Calculated properties

According to r²SCAN, Hf2Te (space group C2/m, No. 12) (remark: metallic, and in good metals electrons carry most of the heat) has an electronic thermal conductivity by Wiedemann Franz at 300 K of 6.3 W/(m K), a bulk over shear modulus of 2.02, a longitudinal sound speed of 3.56 km/s, a transverse sound speed of 1.94 km/s, a mean sound speed of 2.17 km/s, a Debye temperature of 223 K and a minimum lattice thermal conductivity of 0.50 W/(m K). At the r²SCAN level, LaMgPd2Zn (space group I-4m2, No. 119) (remark: metallic, and in good metals electrons carry most of the heat) shows an electronic thermal conductivity by Wiedemann Franz at 300 K of 42 W/(m K), a bulk over shear modulus of 4.41, a longitudinal sound speed of 3.91 km/s, a transverse sound speed of 1.63 km/s, a mean sound speed of 1.84 km/s, a Debye temperature of 201 K and a minimum lattice thermal conductivity of 0.54 W/(m K). At the r2SCAN+rVV10 level, RbMnUS3 (space group Cmcm, No. 63) shows a sizes of spin moments (with spin-orbit coupling, Mn) of 3.82 μB, a sizes of spin moments (with spin-orbit coupling, U) of 2.08 μB and a net spin moment (with spin-orbit coupling) of 2.10 μB per formula unit. According to r²SCAN, CuAgZn5 (space group P4/mmm, No. 123) has a colour CIELAB (L*) of 85, a colour CIELAB (a*) of 9, a colour CIELAB (b*) of 0.00 and a colour CIELAB (C*) of 9.